Relaxed structures from a DFT study of interstitial F at the C core of the 90° Shockley partial in SiC (F-43m)

They can include metastable forms and reference structures, such as a clean host or a free molecule. Learned potentials proposed many of the starting structures, and made any amorphous part.

The defect in the dipole's cell (C288FSi288, charge -3), relaxed in r2SCAN:
577
Lattice="15.0888 -15.1411 0.0158 16.9147 15.1411 -0.0209 0 0 12.3218" pbc="T T T"
C 19.134 -7.868 0.007
Si 15.605 -7.249 0.007
Si 20.904 -7.249 0.008
C 15.643 -5.364 0.01
C 20.925 -5.378 0.016
Si 22.698 -4.78 0.033
Si 6.602 -4.691 0.005
Si 12.091 -4.71 0.003
Si 17.43 -4.728 0.012
C 22.755 -2.894 0.037
C 6.527 -2.799 0.003
C 12.197 -2.824 0.004
C 17.542 -2.842 0.014
Si 2.876 -2.195 0.006
Si 14.035 -2.198 0.01
Si 19.344 -2.217 0.011
C 2.62 -0.307 0.028
C 14.304 -0.314 0.013
Si 0.815 0.322 -0.001
Si 16.108 0.324 0.007
Si 6.056 0.362 0.015
C 16.287 2.213 0.008
C 11.075 2.341 -0.003
Si 18.087 2.841 0.005
Si 12.831 2.896 0.005
C 18.159 4.736 0.004
C 12.87 4.763 0.009
Si 9.347 5.389 -0.007
Si 14.634 5.375 0.006
Si 19.953 5.356 0.002
C 9.338 7.243 0.005
C 14.638 7.254 0.006
C 19.969 7.258 -0.002
Si 11.101 7.861 0.024
Si 16.402 7.887 -0.001
Si 21.756 7.897 -0.002
C 16.364 9.775 -0.008
C 21.731 9.799 -0.011
Si 12.823 10.355 0
Si 18.128 10.409 -0.012
Si 10.921 0.492 0.143
C 11.073 9.726 0.052
Si 24.526 -2.313 0.15
C 25.114 -0.497 0.436
C 26.636 -0.501 1.239
Si 8.823 0.5 1.167
C 9.41 -2.733 1.449
C 13.047 -12.935 1.534
Si 14.808 -12.295 1.543
C 14.734 -10.406 1.543
C 20.03 -10.367 1.532
Si 11.13 -9.794 1.539
Si 16.502 -9.769 1.546
C 11.129 -7.881 1.539
C 16.487 -7.885 1.547
C 21.774 -7.882 1.544
Si 7.544 -7.225 1.549
Si 12.926 -7.248 1.546
Si 18.258 -7.245 1.549
C 12.964 -5.352 1.548
C 7.549 -5.293 1.542
Si 9.368 -4.659 1.507
Si 14.769 -4.726 1.548
C 3.826 -2.81 1.55
Si 26.949 -2.329 1.541
Si 11.341 -2.151 1.527
C 16.957 -0.317 1.541
Si 18.79 0.31 1.528
Si 30.168 0.31 1.503
Si 24.015 0.399 1.521
C 3.261 2.229 1.53
C 13.654 2.221 1.547
C 18.972 2.202 1.539
C 24.357 2.237 1.526
C 8.452 2.315 1.467
Si 15.434 2.848 1.547
Si 20.803 2.802 1.541
Si 26.267 2.758 1.506
Si 4.984 2.905 1.516
Si 10.207 2.944 1.529
C 15.5 4.738 1.546
C 20.853 4.713 1.54
C 26.247 4.688 1.517
C 10.222 4.792 1.542
Si 6.698 5.404 1.511
Si 11.993 5.379 1.547
Si 17.28 5.367 1.543
C 17.293 7.26 1.539
C 22.666 7.263 1.539
Si 13.748 7.872 1.547
Si 19.073 7.891 1.537
C 13.713 9.748 1.545
C 19.042 9.79 1.53
Si 15.46 10.395 1.532
Si 20.821 10.433 1.529
C 15.371 12.281 1.515
Si 17.107 12.93 1.516
C 16.888 14.822 1.511
Si 23.545 -7.287 1.559
C 18.29 -5.366 1.552
C 23.535 -5.439 1.573
Si 25.277 -4.804 1.637
Si 20.068 -4.746 1.56
C 20.164 -2.858 1.557
C 14.879 -2.838 1.554
Si 21.956 -2.271 1.588
Si 16.697 -2.202 1.552
Si 5.613 -2.143 1.565
C 22.288 -0.36 1.552
C 5.339 -0.256 1.61
C 11.765 -0.298 1.594
Si 3.485 0.344 1.559
Si 13.512 0.328 1.567
Si 22.654 5.342 1.552
C 11.989 7.241 1.556
C 25.23 -2.949 1.731
C 9.1 -0.279 2.895
F 24.867 0.241 2.874
Si 8.605 -2.107 3.021
C 29.272 -0.338 3.002
Si 27.369 0.247 2.952
C 27.217 2.156 3.035
Si 29.012 2.812 3.044
Si 7.582 2.945 3.015
C 7.58 4.798 3.045
Si 14.458 12.916 3.047
C 15.712 -12.927 3.081
Si 17.462 -12.286 3.088
C 12.041 -10.426 3.077
C 17.391 -10.405 3.085
Si 13.825 -9.784 3.082
Si 19.146 -9.761 3.083
C 8.44 -7.88 3.086
C 13.816 -7.891 3.083
C 19.124 -7.893 3.087
Si 15.599 -7.256 3.086
Si 20.888 -7.276 3.088
Si 10.235 -7.227 3.078
C 15.637 -5.369 3.088
C 20.891 -5.425 3.099
C 10.256 -5.303 3.068
Si 22.657 -4.847 3.115
Si 12.079 -4.704 3.086
Si 17.424 -4.733 3.091
Si 6.654 -4.636 3.088
C 22.637 -3.03 3.133
C 27.845 -2.902 3.089
C 12.164 -2.807 3.098
C 17.532 -2.849 3.089
C 6.646 -2.669 3.088
Si 2.867 -2.197 3.082
Si 14.027 -2.191 3.095
Si 19.327 -2.227 3.098
C 2.626 -0.306 3.081
C 14.306 -0.312 3.117
C 19.595 -0.337 3.083
Si 0.823 0.322 3.062
Si 10.877 0.347 3.094
Si 16.113 0.319 3.094
Si 21.424 0.256 3.097
C 11.02 2.238 3.064
C 16.292 2.212 3.084
C 21.675 2.157 3.106
C 5.824 2.35 3.067
Si 18.093 2.839 3.081
Si 12.798 2.852 3.081
C 12.85 4.735 3.087
C 18.164 4.736 3.08
C 23.548 4.689 3.109
Si 25.35 5.332 3.071
Si 9.345 5.397 3.077
Si 14.624 5.362 3.085
Si 19.961 5.357 3.081
C 9.337 7.247 3.088
C 14.63 7.244 3.085
C 19.978 7.266 3.075
Si 11.106 7.847 3.1
Si 16.397 7.881 3.079
Si 21.77 7.908 3.076
C 11.086 9.694 3.124
C 16.36 9.771 3.072
C 21.762 9.833 3.068
Si 12.818 10.36 3.09
Si 18.123 10.406 3.068
C 18.027 12.296 3.057
Si 6.021 0.5 3.213
Si 23.531 2.762 3.153
Si 24.299 -2.338 3.403
Si 8.114 0.508 4.25
C 13.029 -12.942 4.607
Si 14.799 -12.303 4.618
C 14.727 -10.414 4.623
C 20.027 -10.368 4.632
Si 11.138 -9.786 4.62
Si 16.495 -9.777 4.625
C 11.132 -7.878 4.617
C 16.476 -7.895 4.627
C 21.772 -7.891 4.627
Si 18.245 -7.261 4.628
Si 23.543 -7.29 4.646
Si 7.542 -7.23 4.629
Si 12.927 -7.25 4.621
C 12.964 -5.356 4.622
C 18.265 -5.391 4.633
C 7.548 -5.3 4.627
Si 20.035 -4.785 4.64
Si 9.364 -4.665 4.618
Si 14.768 -4.73 4.629
C 20.081 -2.927 4.647
C 3.808 -2.829 4.617
C 14.88 -2.846 4.629
C 9.402 -2.737 4.619
Si 26.952 -2.292 4.634
Si 16.692 -2.206 4.628
Si 5.578 -2.146 4.624
C 23.688 -0.941 4.598
C 22.194 -0.554 4.6
C 26.723 -0.405 4.566
C 16.944 -0.321 4.628
Si 3.422 0.334 4.64
Si 18.748 0.311 4.62
Si 30.15 0.305 4.557
C 3.254 2.227 4.617
C 13.642 2.221 4.625
C 18.953 2.204 4.624
C 8.441 2.318 4.551
Si 15.431 2.844 4.623
Si 20.778 2.814 4.631
Si 26.314 2.787 4.618
Si 4.979 2.908 4.619
Si 10.201 2.898 4.602
C 15.498 4.734 4.624
C 20.842 4.72 4.625
C 26.269 4.703 4.607
C 10.217 4.763 4.613
Si 22.646 5.341 4.635
Si 6.697 5.396 4.597
Si 11.987 5.369 4.629
Si 17.279 5.363 4.62
C 11.985 7.234 4.64
C 17.291 7.257 4.617
C 22.663 7.263 4.619
Si 13.746 7.867 4.626
Si 19.071 7.885 4.615
C 13.713 9.741 4.624
C 19.038 9.782 4.607
Si 15.458 10.395 4.61
Si 20.816 10.423 4.606
C 15.369 12.284 4.593
Si 17.107 12.93 4.593
C 16.893 14.823 4.574
C 23.537 -5.446 4.66
Si 25.303 -4.851 4.696
Si 21.844 -2.369 4.683
Si 11.299 -2.155 4.655
C 5.167 -0.282 4.678
C 11.581 -0.27 4.697
Si 13.446 0.337 4.65
C 24.53 2.122 4.726
C 25.314 -3.042 4.751
Si 24.974 0.228 5.104
C 7.829 -0.283 5.961
C 10.267 -5.33 6.148
Si 8.326 -2.138 6.093
C 29.379 -0.343 6.116
Si 21.419 0.233 6.123
Si 27.577 0.247 6.08
C 27.261 2.15 6.147
C 5.875 2.255 6.144
Si 29.032 2.825 6.141
Si 7.592 2.93 6.104
C 7.579 4.784 6.132
C 21.731 9.795 6.148
Si 18.127 10.408 6.147
C 18.033 12.299 6.137
Si 14.468 12.903 6.138
C 15.706 -12.929 6.16
Si 17.455 -12.287 6.167
C 12.047 -10.418 6.161
C 17.389 -10.403 6.166
Si 13.827 -9.78 6.164
Si 19.142 -9.747 6.164
C 8.438 -7.882 6.168
C 13.814 -7.887 6.165
C 19.125 -7.881 6.168
Si 15.598 -7.255 6.168
Si 20.895 -7.266 6.169
Si 10.235 -7.242 6.158
C 15.631 -5.37 6.172
C 20.906 -5.408 6.177
Si 22.682 -4.811 6.207
Si 6.601 -4.694 6.165
Si 12.088 -4.715 6.163
Si 17.415 -4.737 6.173
C 22.698 -2.979 6.23
C 17.512 -2.852 6.178
C 27.85 -2.922 6.168
C 6.527 -2.801 6.163
C 12.193 -2.827 6.164
Si 2.875 -2.195 6.165
Si 14.031 -2.201 6.169
Si 19.304 -2.229 6.177
Si 24.419 -2.188 6.187
C 2.62 -0.308 6.186
C 14.297 -0.317 6.17
C 19.575 -0.342 6.151
Si 0.815 0.32 6.154
Si 16.098 0.32 6.161
Si 6.055 0.36 6.175
C 21.666 2.147 6.155
C 16.283 2.21 6.165
C 11.075 2.34 6.158
Si 18.083 2.839 6.163
Si 23.52 2.751 6.211
Si 12.831 2.894 6.166
C 18.156 4.735 6.162
C 23.54 4.685 6.175
C 12.869 4.761 6.17
Si 25.343 5.328 6.152
Si 9.347 5.383 6.153
Si 14.634 5.374 6.166
Si 19.951 5.355 6.162
C 9.339 7.233 6.166
C 14.637 7.253 6.166
C 19.967 7.257 6.157
Si 11.104 7.846 6.189
Si 16.401 7.886 6.158
Si 21.756 7.891 6.158
C 11.083 9.698 6.219
C 16.364 9.774 6.151
Si 12.821 10.354 6.167
Si 10.922 0.491 6.303
C 25.185 -0.433 6.892
Si 8.823 0.499 7.328
C 26.663 -0.477 7.524
C 9.409 -2.734 7.61
C 8.452 2.314 7.629
C 13.054 -12.936 7.693
Si 14.812 -12.295 7.701
C 14.735 -10.407 7.704
C 20.029 -10.37 7.693
Si 11.124 -9.803 7.702
Si 16.501 -9.771 7.706
C 11.125 -7.887 7.702
C 16.484 -7.888 7.708
C 21.773 -7.889 7.706
Si 12.923 -7.252 7.708
Si 18.253 -7.251 7.708
Si 23.547 -7.297 7.721
Si 7.541 -7.228 7.709
C 23.539 -5.459 7.736
C 12.959 -5.355 7.71
C 18.28 -5.374 7.712
C 7.548 -5.295 7.702
Si 20.055 -4.757 7.714
Si 9.367 -4.661 7.668
Si 14.763 -4.729 7.711
C 20.127 -2.875 7.72
C 3.826 -2.809 7.709
C 14.868 -2.841 7.718
Si 21.911 -2.3 7.73
Si 26.94 -2.333 7.705
Si 11.34 -2.153 7.689
Si 16.681 -2.205 7.717
Si 5.613 -2.143 7.725
C 22.173 -0.399 7.676
C 16.92 -0.319 7.709
Si 3.485 0.343 7.718
Si 13.511 0.326 7.729
Si 18.732 0.312 7.69
Si 30.19 0.31 7.657
C 3.261 2.228 7.689
C 13.653 2.219 7.708
C 18.953 2.203 7.703
Si 26.261 2.726 7.695
Si 15.432 2.846 7.708
Si 20.784 2.806 7.701
Si 4.984 2.903 7.676
Si 10.207 2.942 7.69
C 15.499 4.736 7.706
C 20.843 4.716 7.703
C 26.24 4.669 7.686
C 10.222 4.79 7.705
Si 22.649 5.336 7.714
Si 6.697 5.4 7.673
Si 11.994 5.376 7.711
Si 17.278 5.366 7.703
C 11.991 7.236 7.723
C 17.292 7.26 7.699
C 22.663 7.261 7.699
Si 13.749 7.869 7.709
Si 19.072 7.892 7.696
C 13.716 9.744 7.707
C 19.041 9.79 7.69
Si 15.462 10.392 7.693
Si 20.821 10.434 7.687
C 15.377 12.277 7.677
Si 17.112 12.928 7.677
C 16.902 14.821 7.669
Si 25.275 -4.8 7.771
C 25.222 -2.955 7.819
C 5.34 -0.256 7.771
C 11.764 -0.299 7.756
C 24.366 2.131 7.803
Si 23.925 0.241 8.045
C 9.1 -0.278 9.056
Si 27.464 0.269 9.096
C 15.717 -12.926 9.241
Si 17.465 -12.285 9.249
C 12.051 -10.417 9.239
C 17.394 -10.402 9.246
Si 13.832 -9.778 9.243
Si 19.148 -9.758 9.243
C 8.439 -7.876 9.247
C 13.82 -7.887 9.245
C 19.127 -7.889 9.247
Si 15.602 -7.253 9.247
Si 20.892 -7.272 9.246
Si 10.235 -7.225 9.239
C 10.255 -5.302 9.229
Si 12.078 -4.704 9.248
Si 6.654 -4.633 9.248
C 27.85 -2.912 9.248
C 6.646 -2.667 9.249
Si 2.87 -2.197 9.243
Si 8.605 -2.106 9.182
C 2.631 -0.306 9.242
C 19.548 -0.334 9.237
C 29.321 -0.336 9.163
Si 0.831 0.323 9.222
Si 21.347 0.265 9.2
C 11.02 2.237 9.226
C 16.287 2.212 9.249
C 27.254 2.172 9.204
C 5.824 2.35 9.228
Si 18.085 2.842 9.244
Si 29.035 2.825 9.206
Si 7.583 2.945 9.177
Si 12.798 2.851 9.244
C 18.16 4.739 9.242
C 7.581 4.799 9.207
Si 25.346 5.337 9.23
Si 9.346 5.397 9.24
Si 14.624 5.36 9.247
Si 19.955 5.362 9.24
C 14.632 7.242 9.247
C 19.976 7.271 9.235
Si 16.398 7.88 9.24
Si 21.767 7.916 9.232
C 16.362 9.769 9.234
C 21.761 9.838 9.227
Si 12.823 10.357 9.249
Si 18.125 10.406 9.229
C 18.03 12.296 9.219
Si 14.465 12.913 9.205
C 15.638 -5.367 9.25
C 20.897 -5.418 9.255
Si 22.666 -4.845 9.262
Si 17.424 -4.731 9.252
C 22.668 -3.022 9.272
C 12.162 -2.807 9.262
C 17.526 -2.849 9.255
Si 14.024 -2.191 9.262
Si 19.315 -2.222 9.255
C 14.301 -0.312 9.285
Si 10.878 0.347 9.257
Si 16.104 0.32 9.266
C 21.656 2.162 9.26
Si 23.525 2.778 9.321
C 12.851 4.733 9.251
C 23.54 4.703 9.273
C 9.339 7.247 9.252
Si 11.105 7.856 9.262
C 11.083 9.708 9.281
Si 24.356 -2.349 9.392
Si 6.02 0.5 9.374
C 23.847 -0.513 9.872
Si 8.114 0.508 10.411
C 22.321 -0.495 10.593
C 26.785 -0.375 10.651
Si 30.176 0.31 10.718
C 8.441 2.32 10.712
C 16.907 14.824 10.738
C 13.044 -12.936 10.769
Si 14.81 -12.297 10.78
C 14.735 -10.408 10.784
C 20.029 -10.363 10.793
Si 11.149 -9.772 10.779
Si 16.502 -9.77 10.786
C 11.138 -7.868 10.778
C 16.485 -7.886 10.788
C 21.776 -7.88 10.788
Si 23.547 -7.28 10.806
Si 7.542 -7.22 10.787
Si 12.932 -7.244 10.782
Si 18.255 -7.249 10.788
C 12.968 -5.351 10.784
C 18.283 -5.374 10.793
C 23.542 -5.428 10.816
C 7.549 -5.293 10.787
Si 20.057 -4.76 10.793
Si 25.299 -4.818 10.839
Si 9.365 -4.661 10.779
Si 14.772 -4.726 10.791
C 20.134 -2.888 10.797
C 3.809 -2.827 10.779
C 14.885 -2.843 10.794
C 9.403 -2.734 10.781
Si 21.908 -2.324 10.788
Si 26.963 -2.274 10.77
Si 11.299 -2.153 10.818
Si 16.698 -2.202 10.795
Si 5.579 -2.144 10.785
C 5.167 -0.281 10.84
C 16.952 -0.318 10.8
Si 3.423 0.336 10.803
Si 13.446 0.338 10.817
Si 18.757 0.317 10.787
C 3.255 2.23 10.78
C 13.642 2.221 10.789
C 18.952 2.209 10.787
Si 15.43 2.845 10.788
Si 20.771 2.825 10.78
Si 26.343 2.822 10.766
Si 4.98 2.911 10.78
Si 10.201 2.899 10.764
C 15.498 4.735 10.787
C 20.84 4.73 10.782
C 26.28 4.726 10.765
C 10.218 4.765 10.776
Si 6.7 5.402 10.758
Si 11.987 5.372 10.791
Si 17.279 5.364 10.783
Si 22.637 5.374 10.782
C 11.985 7.24 10.802
C 17.292 7.258 10.78
C 22.659 7.284 10.775
Si 13.748 7.865 10.788
Si 19.071 7.887 10.777
C 13.716 9.737 10.785
C 19.039 9.783 10.769
Si 15.46 10.394 10.772
Si 20.816 10.425 10.768
C 15.372 12.284 10.755
Si 17.111 12.93 10.756
C 25.277 -2.969 10.882
C 11.581 -0.269 10.861
C 24.562 2.163 10.853
Si 25.038 0.266 11.013
C 7.829 -0.282 12.122
Si 21.541 0.268 12.242
Si 27.591 0.267 12.195
C 15.709 -12.926 12.325
Si 17.458 -12.283 12.33
C 12.055 -10.41 12.321
C 17.393 -10.396 12.328
Si 13.834 -9.773 12.325
Si 19.147 -9.739 12.325
C 8.442 -7.866 12.327
C 13.821 -7.881 12.326
Si 10.24 -7.232 12.318
C 10.271 -5.323 12.309
C 27.844 -2.922 12.317
Si 8.326 -2.136 12.255
C 19.667 -0.335 12.293
C 29.381 -0.338 12.267
C 21.694 2.174 12.294
C 27.272 2.168 12.293
C 5.876 2.257 12.305
Si 23.528 2.84 12.305
Si 29.044 2.835 12.298
Si 7.592 2.933 12.265
C 23.541 4.739 12.308
C 7.58 4.789 12.292
Si 25.351 5.355 12.305
C 18.033 12.3 12.301
Si 14.467 12.906 12.294
